1. ZrTiSnS<sub>6</sub> [R3], (0001) in-plane biaxial strain of +2%: LDA strain-induced change in total energy 6.970 meV per atom, average of the two in-plane principal stresses (tension taken as positive) 2.905 GPa
2. Sr<sub>2</sub>Cu<sub>3</sub>O<sub>5</sub> [Cmmm], uniaxially strained by -0.8% along [100]: SevenNet-0 (machine-learned potential) strain-induced change in total energy 0.453 meV per atom, tension-positive uniaxial stress -1.343 GPa
3. VPd<sub>3</sub> [P6<sub>3</sub>/mmc], (0001) in-plane biaxial strain of +1.5%: GGA-PBEsol strain-induced change in total energy 7.247 meV per atom, average of the two in-plane principal stresses (tension taken as positive) 5.261 GPa
4. TaWMo<sub>3</sub> [Cm], (001) in-plane biaxial strain of -3.6%, no out-of-plane cell relaxation: MACE-MPA-0 (machine-learned potential) strain-induced change in total energy 106.6 meV per atom, average of the two in-plane principal stresses (tension taken as positive) -32.35 GPa
5. In<sub>3</sub>GaAs<sub>4</sub> [Amm2], (001) in-plane biaxial strain of +1.5%: GGA-PBEsol strain-induced change in total energy 3.533 meV per atom, average of the two in-plane principal stresses (tension taken as positive) 1.351 GPa
6. bcc elemental tantalum, (111) in-plane biaxial strain of +1%: PET-MAD-S 1.6 (machine-learned potential) strain-induced change in total energy 2.264 meV per atom, average of the two in-plane principal stresses (tension taken as positive) 1.978 GPa
7. InAl<sub>3</sub>Sb<sub>3</sub>As [P3m1], (11-20) in-plane biaxial strain of +1%: MS-B86bl strain-induced change in total energy 1.791 meV per atom, average of the two in-plane principal stresses (tension taken as positive) 1.022 GPa
8. B<sub>6</sub>As<sub>5</sub>Sb [Pm], (100) in-plane biaxial strain of -1%: PET-OMat-S (machine-learned potential) strain-induced change in total energy 2.829 meV per atom, average of the two in-plane principal stresses (tension taken as positive) -3.109 GPa
9. stannite Cu2HgGeS4 [I-42m], +2% biaxial strain in the (100) plane, other dimensions held: LDA strain-induced change in total energy 8.353 meV per atom, average of the two in-plane principal stresses (tension taken as positive) 3.390 GPa
10. hcp copper, (0001) in-plane biaxial strain of +4.5%: ADP (force field) strain-induced change in total energy 33.82 meV per atom, average of the two in-plane principal stresses (tension taken as positive) 9.313 GPa
11. HfZrTiNi<sub>4</sub>As<sub>3</sub>P [Pm], (001) in-plane biaxial strain of +2%, no out-of-plane cell relaxation: GGA-PBEsol strain-induced change in total energy 11.57 meV per atom, average of the two in-plane principal stresses (tension taken as positive) 6.338 GPa
12. TaWS<sub>2</sub>Te<sub>2</sub> [P3m1], (0001) in-plane biaxial strain of -3.6%: rev-vdW-DF2 strain-induced change in total energy 26.57 meV per atom, average of the two in-plane principal stresses (tension taken as positive) -5.512 GPa